DFT results

When the reaction SnH4(g) → SnH3* + H* (dissociative adsorption) at the two atoms of the upper terrace's last dimer (bare Si and bare Si) on bare Si(001)-(2×1) surface with rebonded SB steps (4.73 nm² cell) is calculated with rev-vdW-DF2//r2SCAN+rVV10 (remark: not checked against measurements; the steps were kept buckled, though a level form with spins is lower in some methods), the reaction energy (from the separated reactants to the product) is -2.24 eV.
When the reaction O-H* + Zr(NMe2)4 → O-Zr(NMe2)3* + HNMe2 (first ligand exchange) on OH-terminated anatase TiO₂(001) with 4.7 terminal OH groups per nm² (1.28 nm² cell) is calculated with RPBE//r2SCAN+rVV10 (remark: not checked against measurements; other bonds change too), the reaction energy (from the separated reactants to the separated products) is -1.41 eV, the reaction energy (from the separated reactants to the adsorbed products, before desorption) is -1.26 eV and the desorption energy of the gaseous product is -0.14 eV.
We ran r2SCAN+rVV10//rev-vdW-DF2 on the reaction CH3OH* → CH3* + OH* on Mo(321) precovered with 7.2 Cl per nm² (1.11 nm² cell) (remark: not checked against measurements) and found that its reaction energy (each species adsorbed separately) is -1.70 eV.
We ran RPBE//r2SCAN+rVV10 on the reaction N-WF3(NH2)2* + NH3 → N-WF2(NH2)3* + HF (co-reactant's ligand exchange; following N-H* + WF6 → N-WF5* + HF and then N-WF5* + NH3 → N-WF4(NH2)* + HF and then N-WF4(NH2)* + NH3 → N-WF3(NH2)2* + HF; the grafted W is bonded to one N of the surface; one surface proton has also moved) on β-Si₃N₄(0001) functionalized with 6.0 NH₂ and 6.0 NH per square nanometer (1.50 nm² cell) (remark: not checked against measurements) and found that its reaction energy (from the separated reactants to the separated products) is 1.11 eV, its reaction energy (from the separated reactants to the separated products, at the best site found) is 0.99 eV, its reaction energy (from the separated reactants to the adsorbed products, before desorption) is 0.10 eV and its desorption energy of the gaseous product is 1.01 eV.
We ran PBE0-D3(BJ) on r2SCAN+rVV10 geometries on the reaction Ge-Se + H2O → Ge-OH + H-Se of one molecule with one Ge-Se bond in amorphous GeSe2 (mean over 3 typical bonds) (remark: the same calculation in r2SCAN+rVV10 missed its lab check on reaction energies; a learned potential made the glass) and found that its reaction energy (from the free gas and the empty glass, negative if favourable) is 0.50 eV.
When the reaction SiHCl2* → SiHCl* + Cl* (decomposition of an adsorbed fragment; the group's Cl moves to a surface Ge atom that is three or more bonds from its site, and its Si atom bonds to a surface Ge atom that is two bonds from its site) at the two atoms of one dimer (Ge-SiHCl2 and Ge-H) on clean Ge(001)-(2×1) apart from the reaction site (2.56 nm² cell) is calculated with RPBE//r2SCAN+rVV10 (remark: not checked against measurements; the reference surface relaxed to a lower form), the reaction energy (to the product, at the best site found) is 0.02 eV.
When the decomposition step of surface-bound cyclic CH(SiI₂)CHCHCHCH to cyclic CH(SiI)CHCHCHCH plus adsorbed I on Si/Ti-terminated Ti₅Si₃(0001) is calculated with r2SCAN+rVV10//rev-vdW-DF2 (remark: not checked against measurements; the surface itself rearranges; run without spin, with rev-vdW-DF2's change with spin added; the program warned about an electronic state), the reaction energy (each species adsorbed separately) is -1.72 eV.
When the surface reaction CH₃CH₂CHC_ads → CH₃CHCHC_ads + H_ads on RuAl(110), Al/Ru termination is calculated with r2SCAN+rVV10//rev-vdW-DF2 (remark: not checked against measurements; the slab's lower magnetic state isn't used), the reaction energy (each species adsorbed separately) is -0.40 eV.
We ran rev-vdW-DF2 on the reaction AlBr2I* → AlBrI* + Br* on Al-terminated D023-ZrAl3(110) (remark: this method puts whole depositions too far uphill) and found that its reaction energy (each species adsorbed separately) is -0.12 eV.
When the reaction Ir(acac)2* + O* → Ir(acac)* + CH3C(O)2CHC(CH3)O* on Ir(100) (acac: acetylacetonate) is calculated with RPBE//rev-vdW-DF2 (remark: this method puts whole depositions too far uphill), the reaction energy (each species adsorbed separately) is 0.18 eV.
We ran optB88-vdW//rev-vdW-DF2 on the reaction CH3OH* → CH2OH* + H* on Ru(10-15) precovered with 8.9 O per nm² (1.35 nm² cell) (remark: not checked against measurements; the search may have missed a lower arrangement of the layer) and found that its reaction energy (each species adsorbed separately) is 0.63 eV.
When the surface reaction Rh(CH₂CHCH)(CO)₂_ads → Rh(CO)₂_ads + CH₂CHCH_ads over Rh(100) is calculated with RPBE//rev-vdW-DF2 (remark: this method puts whole depositions too far uphill), the reaction energy (each species adsorbed separately) is -0.32 eV.
When the reaction AsH2* + H* → AsH* + H2(g) (elimination from an adsorbed fragment; the group's H leaves with the other site's H) at two bonded surface atoms (Ga-AsH2 and Sb-H) on otherwise clean GaSb(110) surface (1.58 nm² cell) is calculated with HSE06-D3(BJ)//r2SCAN+rVV10 (remark: not checked against measurements; the path's product lies well above the lowest), the reaction energy (to the separated products) is 0.56 eV, the reaction energy (to the adsorbed products, before desorption) is 0.49 eV and the desorption energy of the gaseous product is 0.07 eV.
We ran rev-vdW-DF2 on Al(CH₃)F(ads) → AlF(ads) + CH₃(ads) on NiAl(100) with Al termination (remark: this method puts whole depositions too far uphill) and found that its reaction energy (each species adsorbed separately) is -0.33 eV.
When the reaction Ni(PF3)* → Ni* + PF3* on Ni-terminated δ-Ni2Si(100) (axes b < a < c) precovered with 8.6 SiCl per nm² (1.05 nm² cell) is calculated with r2SCAN+rVV10//rev-vdW-DF2 (remark: this method puts whole depositions too far uphill; the layer rearranges into a higher form than its reference, and a lower one may exist; the layer rearranges into a lower form than its reference; the layer has a lower arrangement that the search missed), the reaction energy (each species adsorbed separately) is -0.36 eV.
We ran r2SCAN+rVV10//rev-vdW-DF2 on the reaction Ta((CH3)3CN)(N(CH3)2)N* + H* → Ta((CH3)3CN)N* + HN(CH3)2* on N-terminated ε-TaN(10-11) (remark: this method puts whole depositions too far uphill) and found that its reaction energy (each species adsorbed separately) is 1.12 eV.
When the reaction AlH(CH₃)₂* → AlH(CH₃)* + CH₃* on the Al/Rh termination of RhAl(110) precovered by PF₃ at 3.0 per nm² (1.01 nm² cell) is calculated with r2SCAN+rVV10//rev-vdW-DF2 (remark: this method puts whole depositions too far uphill; a bond is so stretched that an adsorbate may be little more than its pieces), the reaction energy (each species adsorbed separately) is -0.51 eV.
When the reaction NiCp2* → Ni(cyclo[CCHCHCHCH])(Cp)* + H* on Ni/Si-terminated NiSi(010) (axes b < a < c) is calculated with optB88-vdW//rev-vdW-DF2 (remark: this method puts whole depositions too far uphill; an adsorbate's ring lies on the surface, and has nearly left its metal), the reaction energy (each species adsorbed separately) is -1.60 eV.
We ran optB88-vdW//rev-vdW-DF2 on the reaction SiI2OH* → SiI2* + OH* on Mo/Si-terminated tetragonal MoSi2(110) (remark: not checked against measurements) and found that its reaction energy (each species adsorbed separately) is 0.55 eV.
We ran r2SCAN+rVV10//rev-vdW-DF2 on the surface reaction Pt(CH₃)₂(CO)_ads → Pt(CH₃)₂_ads + CO_ads over Pt(111) (remark: this method puts whole depositions too far uphill) and found that its reaction energy (each species adsorbed separately) is -0.27 eV.
When the etch step (*Br)(*P)InBr2 → the surface without it + InBr3(g) (InBr3 leaving; once the site has reacted with 3 Br2) on InP(110) at zero adsorbate coverage (1.47 nm² cell) is calculated with RPBE//r2SCAN+rVV10 (remark: not checked against measurements; it's only for a move to another site), the reaction energy (to the adsorbed products, before desorption) is -0.32 eV.
When the reaction Me* + H* → CH4 (ligand's removal by adsorbed hydrogen; following CH4 → Me* + H*) on clean (111) surface of Al (1.10 nm² cell) is calculated with RPBE//r2SCAN+rVV10 (remark: not checked against measurements), the reaction energy (to the separated products) is -1.12 eV, the reaction energy (to the adsorbed products, before desorption) is -1.07 eV and the desorption energy of the gaseous product is -0.05 eV.
When the reaction SiH3OCH(CH3)2* → SiH2OCH(CH3)2* + H* on Si/Ti-terminated C54-TiSi2(131) (axes a < b < c) is calculated with r2SCAN+rVV10//rev-vdW-DF2 (remark: not checked against measurements), the reaction energy (each species adsorbed separately) is -0.60 eV.
When the conversion of adsorbed H₂ and Br into adsorbed HBr and H on Si-terminated HfSi(210) (axes b < c < a) is calculated with rev-vdW-DF2 (remark: not checked against measurements), the reaction energy (each species adsorbed separately) is 1.38 eV.
We ran r2SCAN+rVV10//rev-vdW-DF2 on the reaction Ni(EtCp)* → Ni(cyclo[C(CHCH3)CHCHCHCH])* + H* on Al-terminated Ni2Al3(10-11) (remark: this method puts whole depositions too far uphill) and found that its reaction energy (each species adsorbed separately) is -0.16 eV.
When the reaction Hf(NH3)F3* → Hf(NH3)F2* + F* on Hf/N-terminated HfN(100) is calculated with r2SCAN+rVV10//rev-vdW-DF2 (remark: this method puts whole depositions too far uphill), the reaction energy (each species adsorbed separately) is -0.02 eV.
When the reaction Mg-O + HCl → Mg-Cl + H-O of one molecule with one Mg-O bond in MgSiO₃ (amorphous) (at one 2.1 Å bond picked as typical, with the attacked Mg bonded to 5 O, and the leaving O to 1 Si and 3 Mg at angles of 89°, 94° and 141° to the bond) is calculated with PBE0-D3(BJ) on r2SCAN+rVV10 geometries (remark: the same calculation in r2SCAN+rVV10 missed its lab check on reaction energies; a learned potential made the glass; other bonds change too; the search is unsure in glasses with a metal; the molecule falls apart with no barrier; includes a settling of the glass itself), the reaction energy (from the free gas and the empty glass, negative if favourable) is -0.23 eV.
We ran RPBE//r2SCAN+rVV10 on the ligand transfer F* + SiCl(CH3)3 → Cl* + SiF(CH3)3, which hands Cl to a top Al atom (originally bonded to 3 O and 3 F) on fluorinated α-Al₂O₃(0001) with 15.3 F/nm² (1.37 nm² cell) (remark: not checked against measurements; a surface atom is also pulled from its site; the product has a lower form) and found that its reaction energy (from the separated reactants to the separated products) is 1.62 eV and its desorption energy of the gaseous product is 0.17 eV.
We ran rev-vdW-DF2 on the reaction MoBr* → Mo* + Br* on Si-terminated Mo3Si(110) precovered with 14.8 Si per nm² (1.35 nm² cell) (remark: this method puts whole depositions too far uphill; the surface itself rearranges; the layer has a lower arrangement that the search missed) and found that its reaction energy (each species adsorbed separately) is 0.83 eV.
When the ligand transfer O* + WOF4 → O-WOF3* + F*, which hands F to a top Hf atom (originally bonded to 6 O) on pristine monoclinic HfO₂(-111) (1.31 nm² cell) is calculated with RPBE//r2SCAN+rVV10 (remark: not checked against measurements; the ligand ends on another atom), the reaction energy (from the separated reactants to the product, at the best site found) is -1.15 eV.
We ran r2SCAN+rVV10//rev-vdW-DF2 on the surface reaction SiH₃CH₃(a) → CH₃(a) + SiH₃(a) on Si-terminated TaSi₂(10-12) with Br preadsorbed at 7.9 atoms nm⁻² (1.53 nm² cell) (remark: not checked against measurements; the surface itself rearranges; an adsorbed state may be short-lived; the layer has a lower arrangement that the search missed; may include a further rebuilding of the surface) and found that its reaction energy (each species adsorbed separately) is 1.78 eV.
When the reaction Sc(Me-amd)2* → Sc(Me-amd)* + Me-amd* on Sc/Si-terminated ScSi(010) (axes c < a < b) (Me-amd: N,N'-dimethylacetamidinate) is calculated with RPBE//rev-vdW-DF2 (remark: this method puts whole depositions too far uphill), the reaction energy (each species adsorbed separately) is 0.85 eV.